Simulation summary

## chloranil (C6Cl4O2), +0.75% biaxial strain in the (001) plane
HSE06+D3 results
remark: doubtful
directionally averaged hole effective mass (harmonic mean): 2.603 m0

## tetragonal MnRbS2 (space group I-4m2)
DFT (PBEsol) results
remark: not the ground state
density of electronic states g(E) within roughly 0.2 eV on either side of the Fermi level: 0.469 states/eV per atom
avg. Fermi velocity v_F: 2.841 10⁵ m/s
spin polarisation near the Fermi level: 98.09 %
G_Hill: 17.83 GPa
Hill Young's modulus E_H: 46.06 GPa
C11: 60.84 GPa

## C6H8O4 (space group P1), +1.2% biaxial strain in the (010) plane
r2SCAN+D3(BJ) results
remark: doubtful
m_e*: 2.75 m0

## cubic GaPu (space group Pm-3m)
WC results
density of electronic states g(E) within roughly 0.2 eV on either side of the Fermi level: 2.684 states/eV per atom
avg. Fermi velocity v_F: 1.602 10⁵ m/s
spin polarisation near the Fermi level: 72.13 %
largest single-site spin moment (m_max): 4.925 μ_B

## Nb3VSe10 (space group Pm), -1% biaxial strain in the (001) plane
r2SCAN+D3(BJ) results
calculated E_g: 0.0 eV

## trigonal IKNiO6 (space group P312)
mTASK results
remark: doubtful
m_e*: 3.49 m0

## MoPt2S6 (space group C2/m)
r2SCAN+rVV10 results
density of electronic states g(E) within roughly 0.2 eV on either side of the Fermi level: 0.152 states/eV per atom
spin polarisation near the Fermi level: 86.94 %
largest single-site spin moment (m_max): 1.668 μ_B

## monoclinic C3GeSi2 (space group Cm)
DFT (PBEsol) results
directionally averaged hole effective mass (harmonic mean): 0.618 m0

## C6H16I2N2Pd (space group C2/c), at 4 GPa
r2SCAN meta-GGA results
remark: doubtful
directionally averaged hole effective mass (harmonic mean): 1.597 m0

## WV2O6 (space group P42/mnm), +1.5% uniaxial strain along [100]
DFT (PBEsol) results
net magnetization: 0.4 μB/atom

## cubic Pb2ScNbO6 (space group Fm-3m)
LAK results
atomic volume: 14 Å^3/atom

## CdBH5 (space group C2/c), -1% biaxial strain in the (001) plane
DFT-LDA results
m_e*: 0.54 m0